methylated amorphous SiO2 (a model of SiOCH), with 2.8 Si-CH3 and 1.4 OH per nm², reaction O-H* + RuCp2 → O-Ru(C5H5)* + CpH (RuCp2 = bis(cyclopentadienyl)ruthenium) at a full inhibitor layer of butylphosphonic acid (bound by BuPO3H2 + OH* → PC4H10O3* + H2O; 0.7 per nm²), 1.45 nm² cell; r²SCAN+rVV10 (remark: one patch of a glass that a learned potential made; the slab may have a lower form); Bader charge of the reacting O atom at the transition state: -1.43 e; Bader charge of the reacting H atom at the transition state: 0.42 e; Bader charge of the reacting Ru atom at the transition state: 0.82 e; Bader charge of the reacting C atom at the transition state: -0.17 e